* Nb4Ti2CaSrBa8O24 in R-3m: r2SCAN meta-GGA heat of formation -3.25 eV/atom
* IrBe4Al in F-43m: r²SCAN+rVV10 average volume per atom 9.4 Å^3/atom
* InZnLiN2 in P-4m2: HSE06 hybrid DFT calculated band-gap energy 1.00 eV
* IrInS3 in R-3: r²SCAN+rVV10 average volume per atom 19.1 Å^3/atom
* ZnCdSb4 in P41: r2SCAN meta-GGA modulus of elasticity in shear 20 GPa, E 52 GPa
* VAlSr2O6 in Fm-3m, temperature: 300, grain: 20: Boltzmann equation in PET-MAD, on a structure that the potential relaxed and DFT didn't direction-averaged κL for 20 nm grains at room temperature from the phonon BTE with an MLIP 5.22 W/m·K
* AlScF6 in P312, temperature: 300: Boltzmann equation in the hybrid HSE06 HSE06 lattice thermal conductivity κ_lat at room temperature, averaged over x, y and z 10.9 W/m·K, lowest principal lattice thermal conductivity (LTC) at room temperature from an HSE06 phonon BTE calculation 8.52 W/m·K, κph anisotropy ratio (max/min, 300 K, HSE06-BTE) 1.84, HSE06 mean relative line width of the phonon modes at room temperature from the Peierls-Boltzmann equation 1.44 %, fractional contribution of the wave-like channel to κph at room temperature (BTE, HSE06 force constants) 3.04 %
* VSi2 (vanadium disilicide) in Ccce, (1 1 1) facet: r2SCAN meta-GGA work function Φ 4.42 eV; vs experimental value: VSi2 (P6222): work function 3.2 eV (298 K)